Calculated properties

- diffusion of the pair of substitutional P and a vacancy on Si sites in bulk tetragonal MoSi2: RPBE (remark: the same calculation in r2SCAN missed its lab check) barrier to migration 0.77 eV